Simulation summary

ζ-Nb2O5, B_i
functional: hybrid DFT (HSE06)
remark: a lower state may be missing; the host's gap is unsure; this method missed its lab check
transition level ε(3+/2+) measured from the VBM: 3.42 eV
transition level ε(3+/2+) measured down from the CBM: 0.75 eV
transition level ε(2+/+) measured from the VBM: 3.80 eV
transition level ε(2+/+) measured down from the CBM: 0.37 eV

zinc blende SiC, H_i, 3C polytype, charge 0, spin 1/2, about Cs symmetry, nucleus: Si with 4 C at 1.87 to 1.90 Å, 2.71 Å from the atom with the most spin, mean of 3 alike
functional: r2SCAN on HSE06 geometries
remark: this charge is never the stable one; the cell is far too small for this state
Voronoi atomic spin population ρ: 0.024 electrons

gaseous methyltrioxorhenium (ReO3Me), Re atom (bonded to 3 O and C), one molecule in free space
functional: r2SCAN on r2SCAN+rVV10 geometries
Re Bader charge (ground state): 2.36 e
Bader charge on Re in the core-hole state, including the charge of the hole: 1.96 e

WCl adspecies on the Si termination of tetragonal WSi2(112)
functional: RPBE//rev-vdW-DF2
remark: the same calculation in rev-vdW-DF2 missed its lab check
formation energy relative to W(s), HCl(g) and H2(g): -0.97 eV

gas-phase reaction Mo(OEt)6 → MoH(OEt)5 + MeCHO
functional: ωB97M(2)//PBE0-D3(BJ)
remark: not checked against measurements
ΔrH(298 K): 152.0 kJ mol⁻¹

a-Ga-Zn-O (cation ratio Ga:Zn = 1:5), Zn atom (bonded to 4 O; 3.28 Å from the defect) at an O vacancy holding one H (charge +1; as H on metal; the missing O was bonded to 2 Ga and 1 Zn; nearest metals Ga at 1.7 Å, Zn at 1.8 Å, Ga at 3.0 Å, Zn at 3.5 Å and Zn at 3.5 Å)
functional: DFT (r2SCAN)
remark: such values missed their lab check; a learned potential made the glass; includes a lasting rearrangement of the glass; the sign means little, as η is near 1
electric quadrupole interaction constant C_Q(⁶⁷Zn): -9.4 MHz
EFG tensor asymmetry: 0.93

Y-substituted wurtzite Al0.67Sc0.33N (16.7% cation-site substitution), fully relaxed, single Al24Sc16Y8N48 SQS
functional: DFT (LDA)
remark: not checked against measurements
a-axis lattice constant: 3.392 Å
lattice parameter c: 4.885 Å

IrF5/Ir(111)
functional: optB88-vdW//rev-vdW-DF2
remark: the same calculation in rev-vdW-DF2 missed its lab check
surface binding energy of the adsorbate, E_b (negative if bound): -3.72 eV
formation energy relative to Ir(s), HF(g) and H2(g): 2.23 eV

cubic antiperovskite Ca3AuN, relaxed using the r2SCAN functional
functional: DFT (PBEsol)
⟨v_F⟩: 4.80 ×10⁵ m/s

a-SiO2 with 4.1 Si-CH3 groups/nm², etch step (*O)3Si(CH3) + HF(g) + NH3(g) → (*O)3SiF + CH4(g) + NH3(g) (HF replacing CH3, with NH3 as the proton's relay), Si site, reactant r(Si-O) = 1.61, 1.64, 1.66 Å and r(Si-C) = 1.84 Å, rupture of the 1.84 Å bond, A_cell = 1.45 nm²
functional: r2SCAN+rVV10
remark: one patch of a glass that a learned potential made; one site of one small amorphous model
slab HOMO energy vs. vacuum before the reaction step: -7.25 eV
lowest unoccupied level of the slab relative to the vacuum level before reaction: -1.11 eV

Be on Ti's site in amorphous Ti42C17N41, mean over sites
functional: RPBE on r2SCAN geometries
remark: not checked against measurements; a learned potential made the glass; sites were chosen for an easy hop of the host's atom
migration barrier into a neighboring Ti vacancy: 0.81 eV

β-Ga2O3 film (C2/m phase, (-201) orientation, free-standing, 6 cation layers), indexed on a 12.2 × 3.0 × 5.8 Å cell, 2×1 cell, with 2 × (O replaced by NH) on each face per 45 Å² cell
functional: r2SCAN+rVV10
remark: not checked against measurements
cation interlayer relaxation Δd_1,2 vs. bulk (counted from the surface inward, top and bottom averaged): -25.4 %
cation interlayer relaxation Δd_2,3 vs. bulk (counted from the surface inward, top and bottom averaged): 5.7 %
cation interlayer relaxation Δd_3,4 vs. bulk (counted from the surface inward, top and bottom averaged): 0.3 %